Computed values

Sn2Si5C (space group Pm), Sn_Si⁰ (site 4 of 5), 32-site supercell, all Δμ = 0 relative to the elemental phases by r²SCAN → energy of formation -0.75 eV
Cd5STe4 (space group I-4m2), Te_i⁰, 30-site supercell, all Δμ = 0 relative to the elemental phases by GAM (remark: doubtful: it includes the strain energy of another functional's geometry) → energy of formation 2.70 eV